DFT results

Mg2Bi2O7 in No. 12 by DFT (PBEsol) (remark: doubtful) => hole effective mass (harmonic mean over directions) 1.437 m_0
InGaSe2 in P3m1, -0.75% biaxial strain in the (0001) plane by PBE+D3(BJ) => hole effective mass (harmonic mean over directions) 0.200 m_0, strain-induced change in total energy 1.022 meV/atom, average in-plane stress (tensile positive) -0.709 GPa
MoAsF in No. 160, uniaxial strain ε = +0.75% along [1-100] by DFT (LDA) (remark: doubtful) => hole effective mass (harmonic mean over directions) 1.647 m_0
PbHfO3 in No. 87 by DFT (PBE) => hole effective mass (harmonic mean over directions) 1.240 m_0
Sc3In2N5 in No. 12, +1% strain along [001], no Poisson relaxation by DFT (PBE) (remark: doubtful: the differences between the cells may be largely numerical noise or rounding) => hole effective mass (harmonic mean over directions) 0.457 m_0
MgCd2Zn5Se8 in No. 156 by DFT (PBE) => hole effective mass (harmonic mean over directions) 0.363 m_0
YSc2InN4 in R3m, -1.2% biaxial strain in the (0001) plane by DFT (PBEsol) => hole effective mass (harmonic mean over directions) 0.403 m_0, strain-induced change in total energy 5.033 meV/atom, average in-plane stress (tensile positive) -5.362 GPa
CdZnSnO4 in No. 74 by PBE+D3(BJ) (remark: doubtful) => hole effective mass (harmonic mean over directions) 2.004 m_0
SnSi4Ge5 in I-4, +2% uniaxial strain along [100] by AM05 => hole effective mass (harmonic mean over directions) 0.115 m_0
Sc3C2I in No. 164 by DFT (r2SCAN) => hole effective mass (harmonic mean over directions) 0.396 m_0
GeSi3O8 in C2/m, -1% biaxial strain in the (100) plane by DFT (PBE) => hole effective mass (harmonic mean over directions) 1.330 m_0
CaPbTi2O6 in Pmm2 by DFT (r2SCAN) (remark: doubtful) => hole effective mass (harmonic mean over directions) 1.385 m_0